DFT results

[r²SCAN+D3] Ca(OH)2·H2O (Cmc21, no. 36): calculated least direct gap = 5.19 eV